Computed values

PBEsol ΔSCF on r²SCAN+rVV10 geometries predicts that a C atom (in C5H7O2; bonded to 3 H and C; 1.5 Å above the adsorbate-free surface's top heavy atom) of reacted acetylacetone (enol) (split into C5H7O2 (on Ga) and H (on O)) on hydroxylated (010) surface of β-Ga$_{2}$O$_{3}$ with OH densities of 5.8 nm⁻² (terminal) and 5.8 nm⁻² (bridging) (coverage 0.73 per nm²) (remark: its lab check passed, but had no case like this; other products may be lower) has a binding energy E$_{b}$ of the carbon 1s level with respect to the vacuum level of the surface without adsorbates (calibrated to one measured line) of 289.84 eV. harmonic transition-state theory on r²SCAN+rVV10//rev-vdW-DF2 gives the reaction Si3H8* → SiH3SiHSiH3* + H* on Si-terminated tetragonal WSi2(112) precovered with 9.6 CO per nm² (1.24 nm² cell) (remark: the same calculation in rev-vdW-DF2 missed its lab check on clean surfaces' barriers; the surface itself rearranges; the layer rearranges into a lower form than its reference; the layer has a lower arrangement that the search missed; counts from the reactant's rearranged layer; the top may be too high, as its layer is in a higher form than the reactant's; the search may have missed a lower arrangement of the layer; may include a further rebuilding of the surface; the layer is metastable) a log₁₀ of the forward rate constant k$_{f}$ (s⁻¹) at 200 °C of -14.4, a log₁₀ of the forward rate constant k$_{f}$ (s⁻¹) at 300 °C of -9.8 and a log₁₀ of the forward rate constant k$_{f}$ (s⁻¹) at 400 °C of -6.6. DFT (r2SCAN) predicts that an O atom (bonded to 4 In; to 3 In without the defect; 3.32 Å from the defect) at an O vacancy holding one H (charge +1; as H on metal; the missing O was bonded to 2 In and 1 Ga; nearest metals Ga at 2.0 Å, In at 2.3 Å, In at 2.7 Å, Zn at 3.7 Å and Ga at 3.8 Å) in In-Ga-Zn oxide (amorphous, 10:1:1 metal atomic ratio) (remark: such values missed their lab check; a learned potential made the glass) has a nuclear quadrupole coupling constant C_Q of ¹⁷O of 5.55 MHz and a quadrupolar asymmetry parameter η$_{Q}$ of 0.69. ωB97M-V/C-PCM//B3LYP-D4 gives Si-O bond breaking by aqueous NH$_{4}$⁺ HF$_{2}$⁻ etchant in the Si(CH$_{3}$)$_{2}$(OH)-OSiH$_{3}$ cluster model of low-k carbon-doped oxide (3 further explicit waters, etchant at 1 mol/L, its parts already together, associative path) (remark: this method missed its lab check) a Gibbs free energy of the reactant complex relative to the separated reactants at 25 °C of 24.6 kJ mol⁻¹, a ΔG of TS1 for Si-F bond formation at 25 °C with respect to the separate reactants of 76.1 kJ mol⁻¹, a Gibbs free energy of the intermediate (adduct) relative to the separated reactants at 25 °C of 65.7 kJ mol⁻¹ and a Gibbs free energy change from the separated reactants to the product complex at 25 °C of 30.2 kJ mol⁻¹. rev-vdW-DF2 predicts that SiH$_{3}$SiH$_{2}$ on the CH$_{3}$O-modified TaSi$_{2}$(10$\bar{1}$2) slab (silicon termination, initial CH$_{3}$O surface density 7.9 per nm²) (1.53 nm² cell) (remark: the surface itself rearranges; an adsorbed state may be short-lived; the layer has a lower arrangement that the search missed; the search may have missed a lower arrangement of the layer; may include a further rebuilding of the surface) has a net QTAIM charge on the adsorbate of -0.64 e, a change in work function due to adsorption of 0.06 eV and a largest harmonic frequency of the adsorbed species of 2151 1/cm. transition-state theory on ωB97M-V//r²SCAN+rVV10 gives the etch step (*N)2(*NH)Si(NH2) + HF(g) + H2O(g) → (*N)2SiF(NH2)···*NH2 + H2O(g) (HF adding across the Si-N back bond (to *NH), with H2O as the proton's relay) on β-Si$_{3}$N$_{4}$(0001) terminated with 6.0 NH$_{2}$/nm² and 6.0 NH/nm² (1.50 nm² cell) (remark: r2SCAN+rVV10 missed its lab check on barriers; a lower path may exist; the products lie above the transition state; this method's largest rise lies between other states) a log10 of the first-order rate constant in s⁻¹ for reaction of the adsorbed reactant at 25 °C of -11.9, a log10 of the first-order rate constant in s⁻¹ for reaction of the adsorbed reactant at 250 °C of -1.6 and a log10 of the first-order rate constant in s⁻¹ for reaction of the adsorbed reactant at 600 °C of 3.9. DD-RSH-CAM predicts that interstitial Pt in CaF2 (space group Fm-3m) (remark: a lower state may be missing; the guest may have taken a host atom's site; a further charge may be stable; the carriers may be the host's own; a charge may not be stable; this method missed its lab check) has a maximum stable charge state, q$_{max}$ of 4 e. r²SCAN+rVV10 gives a Cl atom (in Cl5Si2; bonded to Si; one of 5 alike) of the adsorbed product of the step O-H* + Si2Cl6 → O-Si(SiCl3)Cl2* + HCl (SiCl3 = trichlorosilyl) on hydroxylated anatase TiO2(001), with 4.7 terminal OH per nm² (coverage 0.78 per nm²) (remark: the real surface's full reconstruction is left out; the product may have lower forms) a bonded Cl–Si distance of 2.04 Å and a height relative to the topmost heavy atom of the surface before adsorption of 4.3 Å. LC-ωPBE-D3(BJ)/SMD//B3LYP-D4 predicts that the acid-assisted hydrolytic rupture of the Si–Cl bond in Si(SiH$_{3}$)$_{3}$–Cl (a cluster mimicking halogen-etched silicon) by the H$_{3}$O⁺ ion in aqueous media (no further explicit waters, etchant at 1 mol/L, direct path with no adduct) (remark: this method missed its lab check; the change with temperature is unreliable; with so few waters the barrier may be far off) has a log10 of the pseudo-first-order Eyring rate constant per bond in s⁻¹ at 80 °C and 1 mol/L etchant of -17.2 and a log10 of the pseudo-first-order Eyring rate constant per bond in s⁻¹ at 160 °C and 1 mol/L etchant of -12.6. hybrid DFT (HSE06) predicts that As on O's site in monoclinic ZrO2 (space group P21/c) (threefold O site, charge +5, As relaxed off the site, like an interstitial beside a vacancy) has a closest As···O contact distance among O atoms adjacent to As or to its site before relaxation of 1.80 Å, an As–O bond-stretching force constant (closest O atom among the neighbours of As and of its original site) of 17.3 eV/Å², an interatomic distance from As to its 2nd nearest O among the neighbours of As and of its original site of 1.81 Å, a spring constant for stretching between arsenic and the 2nd closest oxygen atom adjacent to it or to its initial position of 14.5 eV/Å², a distance r(As–O) to the 3rd nearest of the O atoms adjacent to As or to its site before relaxation of 1.88 Å and an As–O stretching force constant for the 3rd nearest O among the neighbors of As and of its initial site of 6.4 eV/Å². CCSD(T)//ωB97X-D3(BJ) predicts that the gas-phase ion-pair formation e⁻ + Te(NHMe)(NEtMe) → Te(NHMe)⁻ + NEtMe⁺ (rearranged) + e⁻ (remark: not checked against measurements) has a thermochemical threshold E$_{th}$(0 K) of 5.48 eV. DFT-PBEsol predicts that bcc Mo (perfect crystal) (pulled normal to (110) at 0 K with the lateral lattice held and no shear, in its smallest cell, which allows no slip, tension positive) has a tensile stress at 30% strain of 46.6 GPa, a tensile stress at 33% strain of 46.1 GPa and a tensile stress at 36% strain of 45.2 GPa. hybrid DFT (HSE06) predicts that a substitutional cadmium dopant in cubic diamond (C) (charge +1, spin 3/2, about Td symmetry) (remark: such values missed their lab check; not corrected for spin contamination; values under 150 MHz may be the supercell's) has a D$_{SS}$ of 0.00 MHz and a magnitude of the transverse zero-field splitting from dipolar spin-spin coupling alone of 0.00 MHz. ωB97M-V//ωB97X-D3(BJ) predicts that the gas-phase dissociation GeCl3(SMe)⁺ → GeCl3 + SMe⁺ (rearranged) (remark: not checked against measurements) has a D(0 K) of 1.49 eV. r²SCAN+rVV10 gives the reaction H2(g) + Cl* → H* + HCl(g) (exchange with a surface group; the molecule's H atom bonds to the surface group's Cl atom, and the rest of the molecule stays on the surface) at a surface Al atom on AlN (10$\bar{1}$0) surface, otherwise clean (a neighbouring N bears H, 1.23 nm² cell) (remark: not checked against measurements) an adsorption energy prior to reaction, negative for binding of -0.32 eV and a reaction energy from separated reactants to separated products of 2.46 eV. DFT (r2SCAN) predicts that Li on Zn's site next to Li on Zn's site in wurtzite ZnO (space group P63mc) (in its lowest form at each charge) (remark: not checked against measurements) has a relaxation volume in charge state 0 of 1.9 Å^3, a strain derivative of the formation energy in charge state 0 under tensile biaxial strain in the (001) plane of -9 meV/%, a minimum ∂E$_{form}$/∂ε over orientations, uniaxial tension along [100] with lateral relaxation, charge state 0 of -30 meV/% and a rate of change of the formation energy with uniaxial-stress tensile strain along [100], q = 0, highest value over orientations of 41 meV/%. LAK on r²SCAN geometries predicts that Ge-doped InN (P63mc, 1.39% of In sites substituted, 4.5×10²⁰ cm⁻³) (periodic array of neutral dopants, at the undoped r2SCAN lattice, no spin-orbit coupling) (remark: the same calculation in HSE06 missed its lab check) has an optical band gap widening of the undoped host with the same number of electrons in the rigid-band model of 1.280 eV, a rigid-band electron optical effective mass of the undoped host at equal carrier density of 0.325 m0 and an unscreened plasma energy E$_{p}$ for an equal density of conduction electrons in the frozen band structure of the undoped crystal of 1.37 eV. harmonic transition-state theory on optB88-vdW//rev-vdW-DF2 predicts that the reaction SiH3CH3* → CH3* + SiH3* on Si-terminated NbSi2(10-12) precovered with 7.8 CH3 per nm² (1.53 nm² cell) (remark: the same calculation in rev-vdW-DF2 missed its lab check on clean surfaces' barriers; the surface itself rearranges; the layer rearranges into a higher form than its reference, and a lower one may exist; the barrier may be far too high, as the path may not begin at the reactant's lowest pose; may include a further rebuilding of the surface; only an estimate, as no saddle converged) has a log10 of the reverse rate constant in s⁻¹ at 300 °C, per site at unit coverages of 2.9. HISS gives interstitial H near the interface of SiO2 on the polar faces of Al0.25Ga0.75N (1.5 Å into the amorphous SiO2 from interface 1, the metal face, (0001), of Al0.25Ga0.75N against SiO2, bonded to 1 N at charge +1, bonded to 1 Al at charge -1, Fermi level at the VBM of Al0.25Ga0.75N, against H2 molecules) (remark: one site in one model; the H stays a proton, with its electrons on the stack's own atoms; not checked against measurements) an E$_{form}$(q = 0) of 1.57 eV. PBEsol ΔSCF on r²SCAN+rVV10 geometries gives a surface Cu atom (bonded to 9 Cu, and to Sn of the adsorbate; level with the adsorbate-free surface's top heavy atom; one of 2 alike) beside intact adsorbed Sn(NMe2)4 on bare Cu(111) (coverage 0.67 per nm²) (remark: its lab check passed, but had no case like this; partly dissociated, with a bond stretched by over 18%; at best metastable, as a reacted form is lower) a Cu 2p3/2 BE (vs. E$_{F}$, one-point calibration to experiment) of 932.77 eV and a binding energy offset of the copper 2p3/2 photoemission peak from the substrate's own peak of -0.04 eV. ωB97M-V//ωB97X-D3(BJ) predicts that the encounter complex of the gas-phase O transfer NiCl$_{2}$ + N$_{2}$O → NiOCl$_{2}$ + N$_{2}$ (triplet) (remark: not checked against measurements) has an enthalpy at 298 K with respect to the infinitely separated reactants of -32.7 kJ mol⁻¹. PBE0-D3(BJ) on r²SCAN+rVV10 geometries predicts that one NH3 molecule in borosilicate glass (Si$_{30}$B$_{8}$O$_{72}$ model, Si:B = 15:4) (at one cell's bottleneck, in a ring of 7 Si and 7 O atoms, centred 1.85 Å from the nearest atom of the undisturbed glass, closest contact H to O 2.01 Å) (remark: not checked against measurements; the glass is a bond-switching model; a lower path may be missing) has an overall permeation barrier along the optimal minimum-energy path (MEP) through the glass, referenced to the isolated gas species of 0.63 eV and an E$_{a}$ for diffusion (highest transition state on the easiest route through the glass vs. the most stable site) of 1.69 eV. r²SCAN+rVV10//rev-vdW-DF2 predicts that adsorbed CF$_{3}$CO on Rh(100) (remark: the same calculation in rev-vdW-DF2 missed its lab check) has a formation energy w.r.t. H$_{2}$O(g) + CH$_{4}$(g) + HF(g) + H$_{2}$(g) of 3.16 eV. RPBE//rev-vdW-DF2 predicts that the formation of SiCH3* and an adsorbed iodine atom from SiICH3* on silicon-terminated C49-type TiSi2(021) (Miller indices for a < c < b) (remark: only an estimate, as no saddle converged) has an activation barrier relative to the adsorbed reactant of 0.40 eV. rev-vdW-DF2 predicts that Cu(Me-amd) adsorbed on Al/Cu-terminated θ-CuAl2(101) (Me-amd: N,N'-dimethylacetamidinate) (remark: this method missed its lab check) has an adsorption energy, with more negative values meaning stronger binding of -4.76 eV and an energy of formation from Cu(s), CH$_{4}$(g), NH$_{3}$(g) and H$_{2}$(g) of 2.74 eV. rev-vdW-DF2 predicts that an ordered monolayer of the alcohol C4H10O (R-OH → RO* + H*, R = butyl, H* on a surface anion) on bare RuO$_{2}$(110) surface (remark: not checked against measurements; r2SCAN+rVV10's magnetism here may be an artefact; a small difference, which magnifies errors; at one density or more, protons moved, so the layer isn't quite the equation's product; at one density or more, without spin, though the layer may be magnetic) has a reaction energy per additional molecule as coverage goes from 3.40 to 5.10 nm⁻² (negative if favourable) of -1.4 eV. rev-vdW-DF2 gives the band of the bend of OH bonded to two Zn (mixed with the Mo-O stretch of O bonded to Ga and Mo; the 2nd highest in wavenumber of 3 such; one mode per cell) at the reacting site before the step O-MoO2Cl* + H2O → O-MoO2(OH)* + HCl (earlier: MoO2Cl2 binds at O-H and loses Cl as HCl) on amorphous InGaZnO4 with 6.9 OH per nm² (1.2 nm² cell) (remark: not checked against measurements; one small patch, and a learned potential made the glass) an integrated IR absorption intensity per cell, polarised along the surface normal of 0.1 km/mol. TASK gives an O-vacancy defect with NH added, near the a-HfO$_{2}$/a-InGaZn$_{4}$O$_{7}$ heterointerface (0.6 Å into the amorphous InGaZn4O7 from interface 1) (remark: one site in one model; shallow levels aren't counted; the passivant doesn't stay bonded at the defect; includes a wider rearrangement of the stack; a more oxidized form may be more stable; its depth differs with its charge) an energetically favored charge state with the Fermi level at the top of the valence band of amorphous InGaZn$_{4}$O$_{7}$ of 6 e. r²SCAN on HSE06 geometries gives the complex formed by gallium at the silicon position and vanadium at the silicon position in 4H-SiC (4H polytype, charge -1, spin 1/2, on the hexagonal site of Si and the quasi-cubic site of Si, about Cs symmetry, nucleus: C with 3 Si at 1.86 to 1.88 Å and 1 V at 1.98 Å, 1.98 Å from the atom with the most spin) an integrated spin magnetization in the atom's Voronoi volume of -0.006 electrons. DFT (r2SCAN) predicts that amorphous indium tungsten oxide (In:W = 14:1 in atomic ratio) with interstitial hydrogen (mean over samples) (remark: a learned potential made the glass; not checked against measurements; the RPA puts such levels lower in energy; single trapped electrons weren't searched, and may be lower in hybrids; some of its traps are shallow in r2SCAN, and may ionise in a larger cell) has a defect level +1/-1 below E$_{C}$ (positive = below the CBM), with each charge state at its minimum-energy site of -0.99 eV. B3LYP-D4/C-PCM predicts that intermediate 2 of Y-O bond cleavage of YF$_{2}$(H$_{2}$O)-OY(OH)$_{2}$(H$_{2}$O), a cluster model of Y$_{2}$O$_{3}$, by H$_{2}$O$_{2}$ in water with the O-O bond of H$_{2}$O$_{2}$ kept intact (3 further explicit waters, etchant at 1 mol/L, a path on which the metal first binds the new group; at this point: with the bond whole and a new group other than water on the metal) has an internuclear distance of the scissile Y–O bond to the leaving group of 2.246 Å. DD-PBE0 on r²SCAN geometries predicts that an Co atom inserted into amorphous MgAl$_{2}$O$_{4}$ (charge -1, Fermi level at mid-gap, mean over cells' lowest sites) (remark: not checked against measurements; a learned potential made the glass) has a solution energy referenced to the isolated Co atom of 1.65 eV.